Calculated properties

Crystal & Symmetry & Theory & Result \\
\hline
P2Se12Sr4Y2 & P1, triclinic & r2SCAN & volume 30.6 Å³ per atom \\
AgNiPS4 & Pna2_1, orthorhombic & r2SCAN+rVV10 & density 3.72 g/cm³; energy above competing phases 94 meV/atom; cohesive energy 3.69 eV/atom \\